formula & space group & system & method & result & expt. \\
\hline
magnetite (Fe3O4) & Fd-3m & 2 GPa & DFT (PBEsol) & lattice parameter a 8.238 Å; mass density 5.502 g/cm3; mean nearest-neighbor separation 1.898 Å; minimum distance from Fe to its nearest neighbors 1.848 Å; maximum first-shell bond length around iron 2.023 Å; change in cell volume -1.036 % & Fe3O4 (inverse spinel, Fd-3m) at ambient pressure: density = 5.2 g/cm³; Fe3O4 (spinel, Fd-3m) at ambient pressure: a = 8.39 Å (293 K) \\
manganese selenide (MnSe) & R-3m & 6 GPa & DFT (PBE) & lattice parameter a 3.725 Å; cell length c 9.086 Å; mass density 6.109 g/cm3; mean nearest-neighbor separation 2.630 Å; minimum distance from Se to its nearest neighbors 2.630 Å; maximum first-shell bond length around selenium 2.630 Å & MnSe (cubic, Fm-3m) at ambient pressure: density = 5.59 g/cm³ (288 K) \\
TaMoS3Se & P3m1 & -1% biaxial strain in the (0001) plane & PBE+D3(BJ) & lattice parameter a 3.224 Å; cell length c 12.23 Å; mass density 6.819 g/cm3; mean nearest-neighbor separation 2.448 Å; minimum distance from Mo to its nearest neighbors 2.415 Å; maximum first-shell bond length around molybdenum 2.416 Å & - \\
Fe-Co-Pd compound Fe2CoPd & P4/mmm & - & DFT (PBE) & lattice parameter a 2.747 Å; cell length c 6.744 Å; mass density 9.038 g/cm3; mean nearest-neighbor separation 2.518 Å; minimum distance from Co to its nearest neighbors 2.460 Å; maximum first-shell bond length around cobalt 2.747 Å & - \\